Within Boltzmann equation in PET-OMat, on a structure that the potential relaxed and DFT didn't, rhombohedral HgNi3O2(TeO3)2 (R-3m) (temperature: 300) (remark: without scattering by spins) is found to have an average phonon thermal conductivity at 300 K from Boltzmann transport with an ML potential of 4.90 W/(m·K), a κ_L along the highest-κ_L direction (BTE, MLIP, 300 K) of 5.24 W/(m·K), a LTC in the most thermally resistive direction at 300 K from the phonon Boltzmann equation with MLIP force constants of 4.22 W/(m·K), an anisotropy factor κ_lat(max)/κ_lat(min) at T = 300 K from the BTE with MLIP force constants of 1.24, a mean lattice contribution to the thermal conductivity at 300 K with all elements monoisotopic (Boltzmann equation, machine-learnt potential) of 4.98 W/(m·K) and a MLIP lattice thermal conductivity in the a direction at 300 K from the phonon BTE of 5.24 W/(m·K). tetragonal CaZn2Si2 (I4/mmm) was studied in r²SCAN, where its root-mean-square band velocity at E_F equals 8.55 10⁵ m/s and its middle plasma frequency divided by the lowest equals 1.3. Within r²SCAN, triclinic Mg5Mo4Re2O24 (P-1) (remark: without LO-TO splitting) is found to have a highest-frequency Γ mode without LO–TO splitting of 1047 cm^-1. Within r²SCAN, tetragonal sodium lutetium fluoride (I4_1/amd) is found to have a theoretical density of 6.05 g/cm³ and an atomization energy per atom of 5.42 eV/atom. Within r2SCAN with the coupling to phonons, tetragonal Nd2NiRh3Ge4 (P-4m2) is found to have an electronic specific heat coefficient γ calculated with r2SCAN of 34.28 mJ/(mol K²). Within Boltzmann equation in PET-MAD, on a structure that the potential relaxed and DFT didn't, with Li's mass set to 23, orthorhombic lithium digermanate (Imm2) (temperature: 300, mass of: Li, mass: 23.0) is found to have a relative coherence contribution to the lattice thermal conductivity at 300 K (BTE, machine-learned potential, mass of one element modified) of 1.60 %, a 4ph share of the total scattering rate of heat-carrying phonons at 300 K (phonon BTE with an ML potential, mass substitution on one element) of 5.1 %, a κ-weighted median phonon MFP at 300 K with mass substitution on one element (Boltzmann transport, ML force field) of 42.2 nm, a κ_lat(300 K) along the a axis from the BTE with MLIP force constants and mass substitution on one element of 32.43 W/(m·K), a κ_L along b at 300 K (BTE, MLIP, one element's mass modified) of 9.43 W/(m·K) and a lattice thermal conductivity along the c axis at 300 K (BTE, machine-learning potential) with the atomic mass of one element changed of 6.59 W/(m·K). Within an independent-particle absorption spectrum (r2SCAN, shifted to HSE06's gap), trigonal Li6Zn2In4Ga8Se12S5 (P-3m1) is found to have a calculated absorption onset relative to the band gap of 0.54 eV, a Δn(589 nm) of 0.011 and a n at 589 nm of 2.77. rhombohedral LuGaO3 (R-3) was studied in HSE, where its calculated smallest direct gap equals 5.78 eV and its calculated band gap in the presence of spin-orbit coupling equals 5.61 eV.